Calculated properties

crystal & system & method & result \\
\hline
[Sc(HO₂)₃(H₂O)₃] in water & dodecahedral, singlet, ligand bound by 3 O and 2 OH, protonated at O and coordinated O ×2; ligand, in any protonation state: peroxide & B3LYP-D4/C-PCM with 12 explicit outer waters & mean scandium–ligand oxygen bond length 2.100 Å; mean bond length from Sc to the ligand's OH 2.263 Å; mean Sc–O(aqua) distance 2.281 Å; count of donated hydrogen bonds to outer-sphere water 8; total number of HBs accepted from the outer solvating waters 6 \\
aqueous [Sc(HO2)(OH)(H2O)4]⁺ & pentagonal bipyramidal, singlet, ligand bound by 1 O and 1 OH, protonated at coordinated O; ligand, in any protonation state: peroxide & B3LYP-D4/C-PCM with 12 explicit outer waters & mean scandium–ligand oxygen bond length 2.064 Å; mean bond length from Sc to the ligand's OH 2.238 Å; d_avg(Sc–OH) 1.998 Å; mean Sc–O(aqua) distance 2.226 Å; count of donated hydrogen bonds to outer-sphere water 8; total number of HBs accepted from the outer solvating waters 4 \\